Al(OH)<sub>2</sub>Br·2H<sub>2</sub>O (space group C2/c) by r2SCAN+rVV10 => lattice vibrational free energy at 50 K 188 meV/atom, lattice vibrational free energy at 100 K 187 meV/atom, lattice vibrational free energy at 200 K 180 meV/atom, lattice vibrational free energy at 298 K 168 meV/atom, lattice vibrational free energy at 600 K 104 meV/atom, lattice vibrational free energy at 1000 K -23 meV/atom
BaMn(CO<sub>3</sub>)F<sub>2</sub> (space group P6<sub>3</sub>/m) by r2SCAN+U => lattice vibrational free energy at 50 K 76 meV/atom, lattice vibrational free energy at 100 K 73 meV/atom, lattice vibrational free energy at 200 K 60 meV/atom, lattice vibrational free energy at 298 K 39 meV/atom, lattice vibrational free energy at 600 K -61 meV/atom, lattice vibrational free energy at 1000 K -247 meV/atom
HfH<sub>2</sub>Te (space group R3m) by DFT-r2SCAN => lattice vibrational free energy at 50 K 100 meV/atom, lattice vibrational free energy at 100 K 98 meV/atom, lattice vibrational free energy at 200 K 86 meV/atom, lattice vibrational free energy at 298 K 68 meV/atom, lattice vibrational free energy at 600 K -17 meV/atom, lattice vibrational free energy at 1000 K -178 meV/atom
SbO(PO4) (space group C2/c) by DFT-r2SCAN => lattice vibrational free energy at 50 K 93 meV/atom, lattice vibrational free energy at 100 K 92 meV/atom, lattice vibrational free energy at 200 K 85 meV/atom, lattice vibrational free energy at 298 K 72 meV/atom, lattice vibrational free energy at 600 K 2 meV/atom, lattice vibrational free energy at 1000 K -142 meV/atom
Ho2Cu2In (space group P4/mbm) by DFT-r2SCAN => lattice vibrational free energy at 50 K 19 meV/atom, lattice vibrational free energy at 100 K 13 meV/atom, lattice vibrational free energy at 200 K -15 meV/atom, lattice vibrational free energy at 298 K -54 meV/atom, lattice vibrational free energy at 600 K -219 meV/atom, lattice vibrational free energy at 1000 K -498 meV/atom
Cs<sub>3</sub>(B<sub>12</sub>H<sub>12</sub>)I (space group R-3m) by DFT-r2SCAN => lattice vibrational free energy at 50 K 166 meV/atom, lattice vibrational free energy at 100 K 163 meV/atom, lattice vibrational free energy at 200 K 154 meV/atom, lattice vibrational free energy at 298 K 141 meV/atom, lattice vibrational free energy at 600 K 81 meV/atom, lattice vibrational free energy at 1000 K -41 meV/atom
Sr<sub>4</sub>GaTaO<sub>8</sub> (space group Cmmm) by DFT-r2SCAN => lattice vibrational free energy at 50 K 54 meV/atom, lattice vibrational free energy at 100 K 52 meV/atom, lattice vibrational free energy at 200 K 40 meV/atom, lattice vibrational free energy at 298 K 19 meV/atom, lattice vibrational free energy at 600 K -83 meV/atom, lattice vibrational free energy at 1000 K -276 meV/atom
BaAl<sub>4</sub>Se<sub>7</sub> (space group Pc) by r2SCAN+rVV10 => lattice vibrational free energy at 50 K 35 meV/atom, lattice vibrational free energy at 100 K 30 meV/atom, lattice vibrational free energy at 200 K 8 meV/atom, lattice vibrational free energy at 298 K -23 meV/atom, lattice vibrational free energy at 600 K -161 meV/atom, lattice vibrational free energy at 1000 K -403 meV/atom
Sn<sub>5</sub>S<sub>6</sub> (space group C2/m) by r2SCAN+rVV10 => lattice vibrational free energy at 50 K 23 meV/atom, lattice vibrational free energy at 100 K 17 meV/atom, lattice vibrational free energy at 200 K -8 meV/atom, lattice vibrational free energy at 298 K -44 meV/atom, lattice vibrational free energy at 600 K -199 meV/atom, lattice vibrational free energy at 1000 K -465 meV/atom
Pr<sub>2</sub>O<sub>2</sub>Te (space group I4/mmm) by DFT-r2SCAN => lattice vibrational free energy at 50 K 42 meV/atom, lattice vibrational free energy at 100 K 38 meV/atom, lattice vibrational free energy at 200 K 21 meV/atom, lattice vibrational free energy at 298 K -6 meV/atom, lattice vibrational free energy at 600 K -130 meV/atom, lattice vibrational free energy at 1000 K -351 meV/atom
Na<sub>2</sub>CuP (space group Cmcm) by DFT-r2SCAN => lattice vibrational free energy at 50 K 32 meV/atom, lattice vibrational free energy at 100 K 28 meV/atom, lattice vibrational free energy at 200 K 10 meV/atom, lattice vibrational free energy at 298 K -20 meV/atom, lattice vibrational free energy at 600 K -152 meV/atom, lattice vibrational free energy at 1000 K -387 meV/atom
1T-Ta2CS2 (space group P-3m1) by r2SCAN+rVV10 => lattice vibrational free energy at 50 K 55 meV/atom, lattice vibrational free energy at 100 K 53 meV/atom, lattice vibrational free energy at 200 K 41 meV/atom, lattice vibrational free energy at 298 K 21 meV/atom, lattice vibrational free energy at 600 K -79 meV/atom, lattice vibrational free energy at 1000 K -269 meV/atom
TbGa<sub>3</sub> (space group P6<sub>3</sub>/mmc) by DFT-r2SCAN => lattice vibrational free energy at 50 K 24 meV/atom, lattice vibrational free energy at 100 K 19 meV/atom, lattice vibrational free energy at 200 K -4 meV/atom, lattice vibrational free energy at 298 K -39 meV/atom, lattice vibrational free energy at 600 K -188 meV/atom, lattice vibrational free energy at 1000 K -447 meV/atom
CaRh6As4 (space group P-6m2) by DFT-r2SCAN => lattice vibrational free energy at 50 K 31 meV/atom, lattice vibrational free energy at 100 K 27 meV/atom, lattice vibrational free energy at 200 K 9 meV/atom, lattice vibrational free energy at 298 K -20 meV/atom, lattice vibrational free energy at 600 K -151 meV/atom, lattice vibrational free energy at 1000 K -386 meV/atom
BaMnSe<sub>2</sub> (space group P2<sub>1</sub>/c) by r2SCAN+rVV10 => lattice vibrational free energy at 50 K 22 meV/atom, lattice vibrational free energy at 100 K 15 meV/atom, lattice vibrational free energy at 200 K -11 meV/atom, lattice vibrational free energy at 298 K -49 meV/atom, lattice vibrational free energy at 600 K -209 meV/atom, lattice vibrational free energy at 1000 K -481 meV/atom
Bi<sub>6</sub>WO<sub>12</sub> (space group R-3) by r2SCAN+rVV10 => lattice vibrational free energy at 50 K 50 meV/atom, lattice vibrational free energy at 100 K 47 meV/atom, lattice vibrational free energy at 200 K 32 meV/atom, lattice vibrational free energy at 298 K 8 meV/atom, lattice vibrational free energy at 600 K -105 meV/atom, lattice vibrational free energy at 1000 K -311 meV/atom
hexagonal GeSb4Te7 (space group P-3m1) by r2SCAN+rVV10 => lattice vibrational free energy at 50 K 15 meV/atom, lattice vibrational free energy at 100 K 7 meV/atom, lattice vibrational free energy at 200 K -25 meV/atom, lattice vibrational free energy at 298 K -69 meV/atom, lattice vibrational free energy at 600 K -248 meV/atom, lattice vibrational free energy at 1000 K -546 meV/atom
Ni3P2Se8 (space group P-3m1) by r2SCAN+rVV10 => lattice vibrational free energy at 50 K 35 meV/atom, lattice vibrational free energy at 100 K 30 meV/atom, lattice vibrational free energy at 200 K 9 meV/atom, lattice vibrational free energy at 298 K -21 meV/atom, lattice vibrational free energy at 600 K -157 meV/atom, lattice vibrational free energy at 1000 K -395 meV/atom
CrB-type ScSi (space group Cmcm) by DFT-r2SCAN => lattice vibrational free energy at 50 K 47 meV/atom, lattice vibrational free energy at 100 K 46 meV/atom, lattice vibrational free energy at 200 K 36 meV/atom, lattice vibrational free energy at 298 K 17 meV/atom, lattice vibrational free energy at 600 K -82 meV/atom, lattice vibrational free energy at 1000 K -272 meV/atom
Ta<sub>5</sub>As<sub>4</sub> (space group I4/m) by DFT-r2SCAN => lattice vibrational free energy at 50 K 30 meV/atom, lattice vibrational free energy at 100 K 27 meV/atom, lattice vibrational free energy at 200 K 9 meV/atom, lattice vibrational free energy at 298 K -21 meV/atom, lattice vibrational free energy at 600 K -153 meV/atom, lattice vibrational free energy at 1000 K -388 meV/atom
Mg2Cr3TiS8 (space group R-3m) by DFT-r2SCAN => lattice vibrational free energy at 50 K 46 meV/atom, lattice vibrational free energy at 100 K 44 meV/atom, lattice vibrational free energy at 200 K 33 meV/atom, lattice vibrational free energy at 298 K 12 meV/atom, lattice vibrational free energy at 600 K -92 meV/atom, lattice vibrational free energy at 1000 K -289 meV/atom
MnSnSe<sub>4</sub> (space group P2/m) by r2SCAN+rVV10 => lattice vibrational free energy at 50 K 27 meV/atom, lattice vibrational free energy at 100 K 22 meV/atom, lattice vibrational free energy at 200 K 1 meV/atom, lattice vibrational free energy at 298 K -32 meV/atom, lattice vibrational free energy at 600 K -175 meV/atom, lattice vibrational free energy at 1000 K -426 meV/atom
LaYO<sub>2</sub>(CN<sub>2</sub>) (space group P3m1) by DFT-r2SCAN => lattice vibrational free energy at 50 K 81 meV/atom, lattice vibrational free energy at 100 K 79 meV/atom, lattice vibrational free energy at 200 K 69 meV/atom, lattice vibrational free energy at 298 K 52 meV/atom, lattice vibrational free energy at 600 K -36 meV/atom, lattice vibrational free energy at 1000 K -206 meV/atom
ScGaAl2S6 (space group C2/c) by DFT-r2SCAN => lattice vibrational free energy at 50 K 45 meV/atom, lattice vibrational free energy at 100 K 43 meV/atom, lattice vibrational free energy at 200 K 29 meV/atom, lattice vibrational free energy at 298 K 6 meV/atom, lattice vibrational free energy at 600 K -105 meV/atom, lattice vibrational free energy at 1000 K -310 meV/atom
Rb<sub>2</sub>PaF<sub>7</sub> (space group C2/c) by DFT-r2SCAN => lattice vibrational free energy at 50 K 39 meV/atom, lattice vibrational free energy at 100 K 35 meV/atom, lattice vibrational free energy at 200 K 17 meV/atom, lattice vibrational free energy at 298 K -11 meV/atom, lattice vibrational free energy at 600 K -137 meV/atom, lattice vibrational free energy at 1000 K -364 meV/atom
Cs<sub>2</sub>Mo<sub>3</sub>O<sub>9</sub>(SeO<sub>3</sub>) (space group P6<sub>3</sub>) by DFT-r2SCAN => lattice vibrational free energy at 50 K 66 meV/atom, lattice vibrational free energy at 100 K 63 meV/atom, lattice vibrational free energy at 200 K 50 meV/atom, lattice vibrational free energy at 298 K 29 meV/atom, lattice vibrational free energy at 600 K -70 meV/atom, lattice vibrational free energy at 1000 K -257 meV/atom
ordered YAgSe<sub>1.5</sub>S<sub>0.5</sub> (space group Cm) by DFT-r2SCAN => lattice vibrational free energy at 50 K 23 meV/atom, lattice vibrational free energy at 100 K 17 meV/atom, lattice vibrational free energy at 200 K -8 meV/atom, lattice vibrational free energy at 298 K -45 meV/atom, lattice vibrational free energy at 600 K -202 meV/atom, lattice vibrational free energy at 1000 K -470 meV/atom
Ni<sub>3</sub>PdO<sub>6</sub> (space group R3) by r2SCAN+U => lattice vibrational free energy at 50 K 73 meV/atom, lattice vibrational free energy at 100 K 73 meV/atom, lattice vibrational free energy at 200 K 67 meV/atom, lattice vibrational free energy at 298 K 54 meV/atom, lattice vibrational free energy at 600 K -19 meV/atom, lattice vibrational free energy at 1000 K -171 meV/atom
La6BiO12 (space group R-3) by DFT-r2SCAN => lattice vibrational free energy at 50 K 46 meV/atom, lattice vibrational free energy at 100 K 44 meV/atom, lattice vibrational free energy at 200 K 31 meV/atom, lattice vibrational free energy at 298 K 8 meV/atom, lattice vibrational free energy at 600 K -101 meV/atom, lattice vibrational free energy at 1000 K -304 meV/atom
angelellite (Fe<sub>4</sub>O<sub>3</sub>(AsO<sub>4</sub>)<sub>2</sub>) by r2SCAN+U => lattice vibrational free energy at 50 K 73 meV/atom, lattice vibrational free energy at 100 K 72 meV/atom, lattice vibrational free energy at 200 K 64 meV/atom, lattice vibrational free energy at 298 K 50 meV/atom, lattice vibrational free energy at 600 K -30 meV/atom, lattice vibrational free energy at 1000 K -190 meV/atom
Cu<sub>7</sub>Ag (space group Fm-3m) by DFT-r2SCAN => lattice vibrational free energy at 50 K 29 meV/atom, lattice vibrational free energy at 100 K 25 meV/atom, lattice vibrational free energy at 200 K 6 meV/atom, lattice vibrational free energy at 298 K -24 meV/atom, lattice vibrational free energy at 600 K -159 meV/atom, lattice vibrational free energy at 1000 K -399 meV/atom
SrLaCuTe<sub>2</sub>Se (space group Cmcm) by r2SCAN+rVV10 => lattice vibrational free energy at 50 K 18 meV/atom, lattice vibrational free energy at 100 K 11 meV/atom, lattice vibrational free energy at 200 K -17 meV/atom, lattice vibrational free energy at 298 K -58 meV/atom, lattice vibrational free energy at 600 K -226 meV/atom, lattice vibrational free energy at 1000 K -509 meV/atom